DFT results

compound; case; method; remark; zero-point energy [eV]
gaseous MnCp(CO)(CNMe); name: carbonyl(cyclopentadienyl)(methyl isocyanide)manganese; ωB97X-D3(BJ); a ground state's spin is unsure; 3.841
gaseous BMe3(NHMe2)⁺; doublet, cation of: (dimethylamine)trimethylboron; ωB97X-D3(BJ); -; 5.745
gaseous NbCl4(OSiMe3); name: tetrachloro(trimethylsiloxo)niobium; ωB97X-D3(BJ); -; 3.314
gaseous V(SMe)4; name: tetrakis(methanethiolato)vanadium; ωB97X-D3(BJ); -; 4.299